{"formula": "gas-phase dissociative ionization e⁻ + SiCl3(NEtMe) → SiCl2(NEtMe) + Cl⁺ + 2 e⁻", "xc": "CCSD(T)//ωB97X-D3(BJ)", "remark": "not checked against measurements", "thermochemical reaction threshold ΔE(0 K) [eV]": 17.64}
{"formula": "Mg on Ga's site with added H near the interface of Al2O3 on GaN(0001)", "case": "3.5 Å into the GaN from interface 1, the Ga face, (0001), of GaN against Al2O3", "xc": "HISS", "remark": "one site in one model; its depth differs with its charge; not checked against measurements", "reaction energy ΔE of passivation by atom exchange with H2 molecules, for a Fermi level in the middle of the GaN band gap (ΔE < 0 if exothermic) [eV]": -0.66}
{"formula": "first transition state in the aqueous cleavage of the Ge-O bond of Ge(GeH3)2(OH)-OGeH3 (a cluster model of germanium's native oxide) by HCl", "case": "3 further explicit waters, etchant at 1 mol/L, its parts already together, associative path; at this point: Ge-Cl forms and H transfer", "xc": "B3LYP-D4/C-PCM", "length of the Ge–O bond to the leaving group [angstrom]": 1.901, "magnitude of the imaginary wavenumber [cm-1]": 503, "d(Ge–Cl) of the forming bond [angstrom]": 2.984, "∠(incoming group···central atom–leaving group) [°]": 168}
{"formula": "alpha-quartz SiO2", "sg": "P3_221", "case": "Zr_Si-Na_i complex, charge 0, spin 1/2, about C1 symmetry, nucleus: O with 2 Si at 1.62 to 1.63 Å, 3.32 Å from the atom with the most spin", "xc": "HSE", "remark": "this charge is never the stable one", "isotropic ¹⁷O hyperfine constant A_iso [MHz]": -10.1, "anisotropic part b of the ¹⁷O hyperfine interaction (A∥ = a_iso + 2b) [MHz]": -1.36, "¹⁷O nuclear quadrupole coupling e²Qq/h [MHz]": -5.41, "quadrupolar asymmetry parameter ηQ": 0.09, "local spin population from Voronoi analysis [electrons]": 0.022, "s-orbital spin population in the atom's PAW sphere [electrons]": 0.001}
{"formula": "amorphous 10:1:1 indium-gallium-zinc oxide", "case": "O vacancy holding one H (charge 0; as H on metal; the missing O was bonded to 3 In and 1 Ga; nearest metals Ga at 1.8 Å, In at 2.3 Å, In at 2.5 Å, In at 2.8 Å and In at 3.5 Å)", "xc": "r²SCAN", "remark": "not checked against measurements; a learned potential made the glass; it may ionize in a larger cell; this form is never the stable one in HSE06", "standard deviation of the full EPR spectrum due to In, Ga and H hyperfine splittings [mT]": 688.2, "overall ESR hyperfine broadening from In, Ga and H nuclei (standard deviation σ, single dominant nucleus excluded) [mT]": 21.6, "spin delocalization (participation ratio, fraction of the ~180-atom cell)": 0.024}
{"formula": "Al3Ru2", "sg": "I4/mmm", "case": "Cl on Al's site near Al on Ru's site", "xc": "LAK + defect scattering theory", "remark": "not checked against measurements", "isotropic average of the dilute-limit defect resistivity per at.% [μΩ cm per at.%]": 60.8}
{"formula": "Ga vacancy with added 3 H near the interface of amorphous Al2O3 on β-Ga2O3(-201)", "case": "interface 1, 2.3 Å deep in β-Ga2O3", "xc": "HISS", "remark": "one site in one model; includes a wider rearrangement of the stack; not checked against measurements", "binding energy of 3 H relative to free atoms (positive = bound), in charge state 0 before and after [eV]": 16.43, "binding energy (positive if bound) relative to 3 free H atoms (Fermi level at the VBM of β-Ga2O3) [eV]": 12.22}
{"formula": "ordered In0.25Al0.75P", "sg": "P-43m", "case": "Mn_i center, ordered phase of the alloy", "xc": "r²SCAN", "Bader charge of the Mn atom in charge state +2 [e]": 0.91, "Bader charge of the Mn atom in charge state +1 [e]": 0.73, "Bader charge of the Mn atom in charge state 0 [e]": 0.51}
{"formula": "thermal ALD of CuAl2 on Al-terminated θ-CuAl2(001) from Cu(dmap)2, then AlI3, then H2", "case": "doses: 10 Pa for 2 s then 100 Pa for 10 s then 100 Pa for 10 s, with 5 s purges, dmap: 1-dimethylamino-2-propoxide", "xc": "a mean-field microkinetic model on r2SCAN+rVV10//rev-vdW-DF2 (worse than guessing on published processes)", "remark": "this model missed its lab check; the precursor already loosens a ligand as it lands; the model has no sink for the precursor's carbon, so any that stays limits growth; saturation is unsure, as dense layers rebuild the surface; no growth of CuAl2, with solid Al2O3 favoured; that may be false, as this functional puts deposition too far uphill; not yet steady", "net areal density of Al atoms added per cycle at 400 °C [atoms/nm²]": 0.030, "net areal density of Cu atoms added per cycle at 400 °C [atoms/nm²]": 0.038}
{"formula": "zinc-blende GaP", "sg": "F-43m", "case": "Br on P's site", "xc": "HSE", "shortest Br–Ga separation, defect charge +2 [angstrom]": 2.66, "displacement of Br from the lattice site in charge state +2 [angstrom]": 0.05, "shortest Br–Ga separation, defect charge +1 [angstrom]": 2.65, "displacement of Br from the lattice site in charge state +1 [angstrom]": 0.08, "shortest Br–Ga separation, defect charge 0 [angstrom]": 2.62, "displacement of Br from the lattice site in charge state 0 [angstrom]": 0.16}
{"formula": "Cl-covered Si0.5Ge0.5(100)(2×1) (two Cl per dimer, one on each atom)", "case": "one impact of a neutral 15 eV Ar atom, perpendicular incidence, target point 0.1 Å from the highest Si, line 0.64 Å from Cl lying 1.9 Å above the top and 0.10 Å from Si lying at the top, substrate at 0 K, depth zero at the host's highest atom and negative above it", "xc": "r2SCAN molecular dynamics", "remark": "one trajectory, not a mean", "projectile depth after 1.3 fs [angstrom]": -5.58, "projectile depth after 8.9 fs [angstrom]": -4.93, "projectile depth after 16.6 fs [angstrom]": -4.28, "projectile depth after 25 fs [angstrom]": -3.64, "projectile depth after 29.2 fs [angstrom]": -3.40, "projectile depth after 40.7 fs [angstrom]": -3.08}
{"formula": "TiC", "sg": "Fm-3m", "case": "P_i center, P on the C site with the host atom pushed off it, p(PH3) = p(H2) = 1 bar, assuming no compound formation", "xc": "r2SCAN+rVV10 on rescaled r2SCAN geometries", "remark": "not checked against measurements; the lowest interstitial has a host atom off its site, which may take a high barrier to reach; in the undisturbed crystal it would dissolve less, bind to vacancies more strongly and perhaps move faster", "log10 of the phosphorus solubility (atoms per host atom) at 100 °C": -53.0, "log10 of the phosphorus solubility (atoms per host atom) at 400 °C": -28.7, "log10 of the phosphorus solubility (atoms per host atom) at 800 °C": -17.3}
{"formula": "short-circuited IrO2(100)/Hf0.5Zr0.5O2(001)/IrO2(100) capacitor with a polar Pca2_1 film and O-terminated electrodes", "case": "8 cation planes thick, ordered alloy, rutile IrO2 strained to fit the film, abrupt single-domain model, polarization counted from cubic fluorite, with 1/2 N added for each outermost cation at its top interface, polarized toward the top interface, at the interface that the polarization points toward", "xc": "r2SCAN+rVV10", "remark": "not checked against measurements; the film reconstructed here", "number of contacts per unit area between film N and electrode O atoms [per nm²]": 1.3, "shortest N(film)–O(electrode) distance [angstrom]": 1.47, "mean contact distance between the film's nitrogen and the electrode's oxygen atoms [angstrom]": 1.47, "number of contacts per unit area between film N and electrode Ir atoms [per nm²]": 1.3, "shortest N(film)–Ir(electrode) distance [angstrom]": 1.81, "mean contact distance between the film's nitrogen and the electrode's iridium atoms [angstrom]": 1.81}
{"formula": "amorphous 2:1:3 indium-gallium-zinc oxide", "case": "In atom (bonded to 5 O; to 6 O without the defect; 2.44 Å from the defect) at an O vacancy (charge +2; the missing O was bonded to 3 In and 1 Zn; nearest metals In at 2.3 Å, In at 2.3 Å, In at 2.4 Å, Zn at 2.8 Å and Zn at 3.3 Å)", "xc": "LAK on r2SCAN geometries", "remark": "such values missed their lab check, which had only other elements; a learned potential made the glass", "indium-115 quadrupolar coupling C_Q [MHz]": 212}
{"formula": "GaN", "case": "Mn_Ga-P_N complex, charge +2, spin 1, about C3v symmetry, nucleus: Ga with 3 N at 1.92 Å and 1 P at 2.27 Å, 3.7 Å from the atom with the most spin, mean of 3 alike", "xc": "DD-PBE0 on HSE06 geometries", "⁶⁹Ga quadrupole coupling constant [MHz]": 21.2, "local spin population from Voronoi analysis [electrons]": 0.008}
{"formula": "amorphous 1:1:4 indium-gallium-zinc oxide", "case": "Zn atom (neighbours O at 1.94, 2.03 and 2.04 Å; H at 1.69 Å; nearest metal Zn at 2.67 Å; 1.69 Å from the defect) at an O vacancy holding one H (charge +1; as H on metal; the missing O was bonded to 1 In and 3 Zn; nearest metals Zn at 1.8 Å, Zn at 1.8 Å, Zn at 2.0 Å, In at 2.4 Å and Ga at 3.6 Å)", "xc": "r²SCAN", "remark": "such values missed their lab check; a learned potential made the glass", "C_Q (e²qQ/h) of ⁶⁷Zn [MHz]": -15.8, "ηQ": 0.40}